Q: What does r2SCAN molecular dynamics give for the recoil ejection of F from the surface of AlN(0001), with three F for every four top Al atoms (kick along the outward normal to the F atom, which has 2 F-Al bonds to the surface and lies 0.49 Å below the highest atom, 1.00 nm² cell at 0 K, one trajectory after a recoil of 8.005 eV) (remark: the fragment may still share charge with the slab where its flight was stopped)?
A: The restoring force on F at 6.11 fs is 3.15 eV/Å, the restoring force on F at 12.93 fs is 3.21 eV/Å, the restoring force on F at 19.49 fs is 2.49 eV/Å, the restoring force on F at 28.68 fs is 1.71 eV/Å, the restoring force on F at 39.5 fs is 1.12 eV/Å and the restoring force on F at 49.66 fs is 0.57 eV/Å.